Pt7Cu in Fm-3m, Pb substituting for Cu, 1 in 4 / r2SCAN meta-GGA / unit-cell parameter a 7.861 angstrom / mean dopant–neighbour distance over the 12 closest atoms 2.853 angstrom / relative change in mean atomic volume 2.129 %
La3Cu3Bi4 in No. 220, As_Bi defect, on 1 of 16 sublattice sites / r2SCAN meta-GGA / unit-cell parameter a 10.05 angstrom / mean dopant–neighbour distance over the 3 closest atoms 2.614 angstrom / relative change in mean atomic volume -1.059 %
anti-rutile Ti2N / r2SCAN meta-GGA / unit-cell parameter a 4.935 angstrom / lattice parameter c 3.023 angstrom / ρ_calc 4.950 g/cm3 / average distance from each atom to its closest neighbor 2.072 angstrom / shortest nearest-neighbor distance 2.072 angstrom; vs experiment: a = 4.943, c = 3.036 Å (anti-rutile type, 298 K), density = 4.913 g/cm³ (X-ray density)
Ga2PAs in P1, under +2% of biaxial strain in the (010) plane ({110} on the underlying cubic axes) / DFT (PBEsol) / unit-cell parameter a 3.882 angstrom / cell length b 6.909 angstrom / lattice parameter c 6.930 angstrom
ordered GaSe0.5S0.5 in No. 187 / r2SCAN+D3(BJ) / unit-cell parameter a 3.667 angstrom / lattice parameter c 31.67 angstrom
La3Cu3Sb4 in No. 220, Y_La defect, on 1 of 12 sublattice sites / r2SCAN meta-GGA / unit-cell parameter a 9.864 angstrom / mean dopant–neighbour distance over the 12 closest atoms 3.241 angstrom / relative change in mean atomic volume -0.744 %
Zr6PtIn in Pm-3 / r2SCAN meta-GGA / unit-cell parameter a 5.534 angstrom
V2MoFe in No. 123 / r2SCAN meta-GGA / unit-cell parameter a 4.177 angstrom / lattice parameter c 2.963 angstrom
La3Rh9B2Ge in No. 164 / r2SCAN meta-GGA / unit-cell parameter a 6.142 angstrom / lattice parameter c 7.644 angstrom
NiBi2 in Pa-3 / r2SCAN meta-GGA / unit-cell parameter a 6.536 angstrom
Pd3Sn4 in C2/m / r2SCAN meta-GGA (remark: doubtful: two programs disagree under PBEsol) / unit-cell parameter a 7.410 angstrom
ordered LaP0.8Sb0.2 in No. 12 / DFT (PBEsol) / unit-cell parameter a 14.25 angstrom / cell length b 4.276 angstrom / lattice parameter c 10.55 angstrom / ρ_calc 5.585 g/cm3 / average distance from each atom to its closest neighbor 2.979 angstrom / β (conventional cell) 119.6 °
ordered YSc2.5In0.5N4 in No. 160, S_N defect (site 3 of 8), on 1 of 24 sublattice sites / r2SCAN meta-GGA / unit-cell parameter a 3.291 angstrom / lattice parameter c 64.28 angstrom / mean dopant–neighbour distance over the 6 closest atoms 2.562 angstrom / relative change in mean atomic volume 1.848 %
ScCu5 in No. 216 / r2SCAN meta-GGA / unit-cell parameter a 6.824 angstrom / ρ_calc 7.581 g/cm3 / average distance from each atom to its closest neighbor 2.542 angstrom / Cu–neighbour distance averaged over the 6 closest atoms 2.496 angstrom
NbOBr2, In_Nb defect in a sheet, on 1 of 8 sublattice sites / HSE06 hybrid DFT / unit-cell parameter a 3.870 angstrom / cell length b 7.174 angstrom / geometric thickness (center to center of the outermost atoms) 4.197 angstrom / mean dopant–neighbour distance over the 2 closest atoms 2.086 angstrom / per-atom area change ΔA/A0 1.613 %
Sb4SiSe8 in No. 216 / HSE06 hybrid DFT / unit-cell parameter a 11.49 angstrom / ρ_calc 5.016 g/cm3 / average distance from each atom to its closest neighbor 2.548 angstrom / avg. NN distance (Se) 2.498 angstrom